formula & functional & W-O bond length in the first product (bond formed by the reaction) [angstrom] & Mayer bond order of the new W-O bond in the first product & q_Hirshfeld(W) in product 1 [e] & H-F bond length in the second product (bond formed by the reaction) [angstrom] & H-F Mayer BO (bond formed, product 2) \\
\hline
the gas-phase protolysis WOF4 + CH3CH2OH → WO(CH3CH2O)F3 + HF & ωB97X-D3(BJ) & 1.85 & 1.19 & 0.93 & 0.93 & 0.97 \\